Simulation summary

formula & space group & theory & Debye temperature Θ_D from the average sound velocity [K] \\
\hline
Ti2N2O & Cmc21, no. 36 & PBE & 427.1 \\